Simulation summary

Formula  Space group  Theory  Result
tetragonal La2AuGaAl6  P4mm, #99  r2SCAN  worst-axis ρ0λ 59.9 ×10⁻¹⁶ Ω m²
monoclinic LaScPd3  P21/c, #14  r2SCAN  worst-axis ρ0λ 43.7 ×10⁻¹⁶ Ω m²
BaNiGa3  I4mm  r2SCAN  worst-axis ρ0λ 20.3 ×10⁻¹⁶ Ω m²
tetragonal LaNiRhSnP  P4/nmm, #129  r2SCAN  worst-axis ρ0λ 17.6 ×10⁻¹⁶ Ω m²
AcReH9  P63/mmc  r2SCAN  worst-axis ρ0λ 298 ×10⁻¹⁶ Ω m²
orthorhombic Nb3CrRu2  Cmmm, #65  r2SCAN  worst-axis ρ0λ 18.0 ×10⁻¹⁶ Ω m²
tetragonal Sc5Pd4Cu  P4/mmm, #123  r2SCAN  worst-axis ρ0λ 13.6 ×10⁻¹⁶ Ω m²
tetragonal EuFeOSe  P4/nmm, #129  r2SCAN  worst-axis ρ0λ 117 ×10⁻¹⁶ Ω m²; degree of transport spin polarisation 100 %
tetragonal Ca2Ir3PdAs4  P-4m2, #115  r2SCAN  worst-axis ρ0λ 54.8 ×10⁻¹⁶ Ω m²
tetragonal VNiZn2  P4/mmm, #123  r2SCAN  worst-axis ρ0λ 38.5 ×10⁻¹⁶ Ω m²
tetragonal ScPt2Cu  P4/mmm, #123  r2SCAN  worst-axis ρ0λ 38.4 ×10⁻¹⁶ Ω m²
tetragonal CaMg2Ag2  I4/mmm, #139  r2SCAN  worst-axis ρ0λ 12.4 ×10⁻¹⁶ Ω m²
Ni2Rh2Ir  R-3m  r2SCAN  worst-axis ρ0λ 9.91 ×10⁻¹⁶ Ω m²
monoclinic CrMn2Fe6  C2/m, #12  r2SCAN  worst-axis ρ0λ 18.5 ×10⁻¹⁶ Ω m²; degree of transport spin polarisation 53 %
VRuBi  P4/nmm  r²SCAN+rVV10  worst-axis ρ0λ 46.9 ×10⁻¹⁶ Ω m²
SrZrIr2Al  I-4m2  r2SCAN  worst-axis ρ0λ 22.4 ×10⁻¹⁶ Ω m²
La3SnN  P63/mmc  r²SCAN+rVV10  worst-axis ρ0λ 32.3 ×10⁻¹⁶ Ω m²; degree of transport spin polarisation 13 %
monoclinic Ba2Ag7Ga2  C2/m, #12  r2SCAN  worst-axis ρ0λ 29.1 ×10⁻¹⁶ Ω m²
tetragonal BaCa2Ga  P4/mmm, #123  r2SCAN  worst-axis ρ0λ 251 ×10⁻¹⁶ Ω m²
orthorhombic Zr3NbRu4  Pmmm, #47  r2SCAN  worst-axis ρ0λ 23.5 ×10⁻¹⁶ Ω m²
Ca4Ag3Ga  P4/mmm  r2SCAN  worst-axis ρ0λ 20.0 ×10⁻¹⁶ Ω m²
trigonal Au3Sb2  P-3m1, #164  r2SCAN  worst-axis ρ0λ 12.1 ×10⁻¹⁶ Ω m²
HfMoN2  Pnma  r2SCAN  worst-axis ρ0λ 31.8 ×10⁻¹⁶ Ω m²
La3Ni3Si2  Pnma  r2SCAN  worst-axis ρ0λ 34.3 ×10⁻¹⁶ Ω m²
monoclinic AgAuSe2  C2/m, #12  r2SCAN  worst-axis ρ0λ 171 ×10⁻¹⁶ Ω m²
hexagonal PaPuGa6  P-6m2, #187  r2SCAN  worst-axis ρ0λ 32.9 ×10⁻¹⁶ Ω m²; degree of transport spin polarisation -32 %
orthorhombic Y3Ag2Al3  Cmcm, #63  r2SCAN  worst-axis ρ0λ 43.9 ×10⁻¹⁶ Ω m²
tetragonal DyNiSb2  P4/nmm, #129  r2SCAN  worst-axis ρ0λ 36.1 ×10⁻¹⁶ Ω m²
Mg3HfCu8  P3m1  r2SCAN  worst-axis ρ0λ 18.2 ×10⁻¹⁶ Ω m²
Zr2Ta4Al3C3  C2/c  r2SCAN  worst-axis ρ0λ 42.1 ×10⁻¹⁶ Ω m²
tetragonal TaPd7  I4/mmm, #139  r2SCAN  worst-axis ρ0λ 19.2 ×10⁻¹⁶ Ω m²
Au13Ga5  Pm  r2SCAN  worst-axis ρ0λ 17.9 ×10⁻¹⁶ Ω m²